compound; system; method; remark; 0/-1 trap level above the valence band edge of 4H-SiC [eV]; ε(0/-1) relative to the conduction band minimum of 4H-SiC, measured downward [eV]; (0/-1) charge transition level above the VBM of amorphous SiO2 [eV]; (0/-1) charge transition level below the CBM of amorphous SiO2 [eV]; -1/-2 trap level above the valence band edge of 4H-SiC [eV]; ε(-1/-2) relative to the conduction band minimum of 4H-SiC, measured downward [eV]
substitutional tin on the silicon site in the vicinity of the polar-face 4H-SiC/SiO2 interface; 1.2 Å into the amorphous SiO2 from interface 2, the C face, (000-1), of 4H-SiC against SiO2, at a site bonded to 1 C + 3 O; HSE06; "one site in one model; includes a wider rearrangement of the stack; its depth differs with its charge; this method missed its lab check"; 2.50; 0.64; 4.80; 2.68; 2.83; 0.31